We ran DFT-LDA on tetragonal ReMoO6 (space group P4mm) and found that its density of states N(E) averaged over approximately EF ± 0.2 eV is 0.165 states/eV per atom.
We ran HSE06@PBE on trigonal GaAlAs2 (space group P3m1) and found that its computed E_gap is 1.28 eV.